Computed values

## CdGa2SnAs4 in I-42m, Cd migration by the interstitial mechanism, charge: 2, path: the easiest
r²SCAN+rVV10 on a learned potential's paths results
diffusion energy barrier: 0.44 eV